[PBEsol] tetragonal strontium titanium oxide in I4/mcm, (100)-oriented surface, 11.0 Å slab: EA = 3.77 eV; vs experimental value: SrTiO3 (Pm-3m): electron affinity 3.9 eV
[PBEsol+D3(BJ)] Bi3SbTe6, 2D slab: EA = 4.57 eV
[LDA] NaCl-type lithium iodide, (001)-oriented surface, 8.9 Å slab: EA = 2.07 eV; vs experimental value: LiI (Fm-3m): electron affinity 1.4 eV
[HSE06@PBE] Li4AlTaO6 in Amm2, (010) surface, 10.3 Å film: EA = 1.15 eV